First-principles data

monoclinic Bi14O16(SeO4)5 in C2, no. 5
functional: r2SCAN
remark: signs depend on the cell's orientation
piezoelectric coefficient e14: 0.05 C/m²
piezoelectric coefficient e16: 0.21 C/m²
piezoelectric coefficient e21: -0.05 C/m²
piezoelectric coefficient e22: 0.70 C/m²
piezoelectric coefficient e23: -0.01 C/m²
piezoelectric coefficient e25: 0.16 C/m²

BaAg2ZrS4 in I222
functional: r2SCAN+rVV10 and r2SCAN
remark: signs depend on the cell's orientation
piezoelectric coefficient e14: -0.14 C/m²
piezoelectric coefficient e25: -0.21 C/m²
piezoelectric coefficient e36: -0.15 C/m²

C3H3LiMnO6 in P213
functional: r2SCAN+U+rVV10 and HSE06
remark: signs depend on the cell's orientation
piezoelectric coefficient e14: 0.13 C/m²

triclinic ZnGa2TeS3 in P1, no. 1
functional: r2SCAN
remark: signs depend on the cell's orientation
piezoelectric coefficient e11: 0.09 C/m²
piezoelectric coefficient e12: 0.05 C/m²
piezoelectric coefficient e13: 0.04 C/m²
piezoelectric coefficient e14: -0.04 C/m²
piezoelectric coefficient e15: -0.06 C/m²
piezoelectric coefficient e16: 0.03 C/m²

tetragonal cadmium germanium nitride (CdGeN2) in I-42d, no. 122
functional: r2SCAN
remark: signs depend on the cell's orientation
piezoelectric coefficient e14: 0.59 C/m²
piezoelectric coefficient e36: 0.52 C/m²

cubic Cd4Al6O12S in I-43m, no. 217
functional: r2SCAN
remark: signs depend on the cell's orientation
piezoelectric coefficient e14: 0.18 C/m²

monoclinic K2NdP5O15 in Cc, no. 9
functional: r2SCAN
remark: signs depend on the cell's orientation
piezoelectric coefficient e31: -0.04 C/m²
piezoelectric coefficient e32: 0.11 C/m²
piezoelectric coefficient e33: 0.06 C/m²
piezoelectric coefficient e35: 0.04 C/m²

monoclinic AgCdInS3 in Cm, no. 8
functional: r2SCAN+rVV10 and r2SCAN
remark: signs depend on the cell's orientation
piezoelectric coefficient e31: -0.09 C/m²
piezoelectric coefficient e32: 0.26 C/m²
piezoelectric coefficient e33: -0.19 C/m²
piezoelectric coefficient e35: -0.22 C/m²

CaB3O5(OH) in Pna21
functional: r2SCAN
remark: signs depend on the cell's orientation
piezoelectric coefficient e15: 0.27 C/m²
piezoelectric coefficient e24: -0.01 C/m²
piezoelectric coefficient e31: 0.17 C/m²
piezoelectric coefficient e32: 0.07 C/m²
piezoelectric coefficient e33: 0.84 C/m²

monoclinic Zn4SiS6 in Cc, no. 9
functional: r2SCAN
remark: signs depend on the cell's orientation
piezoelectric coefficient e31: -0.05 C/m²
piezoelectric coefficient e32: -0.10 C/m²
piezoelectric coefficient e33: 0.17 C/m²
piezoelectric coefficient e35: 0.03 C/m²

tetragonal Nb2Ir2GaSb in I-42d, no. 122
functional: r2SCAN
remark: signs depend on the cell's orientation
piezoelectric coefficient e14: 0.52 C/m²
piezoelectric coefficient e36: 0.55 C/m²

triclinic LAMOX (La2Mo2O9) in P1, no. 1
functional: r2SCAN
remark: signs depend on the cell's orientation
piezoelectric coefficient e11: -0.01 C/m²
piezoelectric coefficient e12: 0.25 C/m²
piezoelectric coefficient e13: -0.51 C/m²
piezoelectric coefficient e14: 0.08 C/m²
piezoelectric coefficient e15: -0.02 C/m²
piezoelectric coefficient e16: 0.46 C/m²